Computed values

We ran GGA-PBEsol on K2TaNbO6 (Pm, no. 6) and found that its calculated max. energy gap near EF is 1.814 eV and its calculated E_gap (HOMO-LUMO) is 1.814 eV. Experimentally, KTa0.5Nb0.5O3 (alloy) has a band gap of 3.6 eV.
We ran r2SCANh on a P(S) center (site 3 of 3) in ordered SnS1.5Se0.5 (P3m1, no. 156) (on 1 of 12 sublattice sites) and found that its calculated E_gap (HOMO-LUMO) is 0.263 eV.
When V3BiSb (R-3m, no. 166) is calculated with r²SCAN, the N(E) within ~0.4 eV of EF is 0.820 states/eV per atom and the energy of mixing ΔE_mix (reference states: V3Sb2 and V3Bi2, both in space group R-3m) is 27.44 meV per atom.
We ran LDA+SOC on CuAu-type NaBi(101) surface (d_slab = 8.5 Å) (remark: doubtful: it includes the strain energy of another functional's geometry) and found that its surface energy σ is 0.36 J/m^2.
We ran PET-MAD-S 1.6 (machine-learned potential) on Ti2ZnSi (Pmmm, no. 47) (remark: without LO-TO splitting) and found that its top zone-centre optical mode is 333 cm^-1.
We ran MACE-MPA-0 (machine-learned potential) on Heusler FeCo2In(110) surface (Fm-3m, no. 225) (d_slab = 4.2 Å) and found that its surface energy σ is 1.35 J/m^2.
When YIn3O6 (Pc, no. 7) is calculated with r²SCAN, the heat of formation is -2.31 eV atom⁻¹.
We ran revPBE on a neutral H(i) center in NbSiC2 (P63mc, no. 186) (32-atom host supercell, chemical potentials taken from the elemental phases) (remark: doubtful: it includes the strain energy of another functional's geometry) and found that its energy of formation is -0.01 eV.
We ran PBE+D3(BJ) on a sheet of As2Se3 (C2/m) (1 layer) and found that its ⟨dNN⟩ is 2.525 Å, its vertical distance between the top and bottom atoms is 5.725 Å, its length of lattice vector a is 3.735 Å and its b is 9.438 Å.
When Al2AsN (Cm, no. 8) is calculated with r²SCAN (remark: doubtful: the gap is so narrow that the bands may be crossed or inverted), the calculated energy gap is 0.11 eV.
When the (100) surface of IrCoNiSi6 (I4mm) (5.7 Å film) is calculated with SevenNet-l3i5 (machine-learned potential), the surface energy σ is 1.41 J/m^2.
When a nanosheet of PbSnBr6 (R3, no. 146) (1-layer) is calculated with HSEsol, the calculated minimum vertical band gap is 2.717 eV.